Computed values

HfSnSe$_{4}$ (P$\bar{4}$m2, no. 115) by PW91 → density of states within about 0.2 eV of the Fermi level 0.212 states/eV per atom
cubic KNbO$_{3}$, +2.25% (001) biaxial strain, out-of-plane dimension fixed by PBEsol → mean distance to the nearest neighbour 2.182 Å, shortest distance from K to its first shell of neighbours 2.850 Å, longest distance from K to its first shell of neighbours 2.882 Å
α-Si$_{3}$N$_{4}$ by PBE → energy of formation -1.01 eV per atom [measured: formation enthalpy -828.9 kJ/mol (α)]
WMoSe$_{2}$Te$_{2}$ (P3m1, no. 156) by PBE → calculated smallest direct gap 1.141 eV
CsKMnF$_{6}$ (F$\bar{4}$3m, no. 216) by PBEsol (remark: doubtful) → mean electron mass 8.62 electron masses
RuIrCo (P3m1, no. 156), ε$_{biax}$ = -1.5% in the (0001) plane by PBEsol → volume 12.5 Å³ per atom
Zn$_{2}$SnGeO$_{6}$ (R3, no. 146), +2.4% (0001) biaxial strain, out-of-plane dimension fixed by PET-OMat-S (machine-learned potential) → energy relative to the unstrained cell 15.69 meV/atom, mean in-plane stress, positive in tension 8.749 GPa
Hf$_{3}$ZrO$_{8}$ (C2/m, no. 12), ε$_{biax}$ = -2% in the (001) plane by PET-OMAD-S+D3(BJ) (machine-learned potential) → volume 12.1 Å³ per atom
VCo2Pb (Fm-3m) by PBE → density 10.87 g/cm³, mean distance to the nearest neighbour 2.652 Å, lattice constant a 6.125 Å, mean distance from the Co site to its 8 nearest neighbours 2.652 Å
GaAl$_{4}$P$_{5}$ (Cm, no. 8), ε$_{biax}$ = +1% in the (001) plane by PBEsol → volume 20.6 Å³ per atom
SnHfO$_{4}$ (P$\bar{4}$2$_{1}$m, no. 113) by SevenNet-l3i5 (machine-learned potential) → elastic constant C44 88.03 GPa, Poisson's ratio (Hill average) 0.304
PbCdSSe (R3m) by PET-OMAD-S (machine-learned potential) → volume 30.6 Å³ per atom